Calculated properties

## Ir(111), with a quarter layer of O in fcc hollows (2×2), surface Ir atom (bonded to 9 Ir, and to O of the adsorbate; 1.2 Å below the adsorbate-free surface's top heavy atom) beside intact adsorbed H2O, coverage 0.98 per nm²
PBEsol ΔSCF on r2SCAN+rVV10 geometries results
Fermi-referenced Ir 4f7/2 XPS binding energy calibrated to a single measured peak: 60.47 eV
Ir 4f7/2 chemical shift referenced to the substrate's own Ir 4f7/2 line: -0.34 eV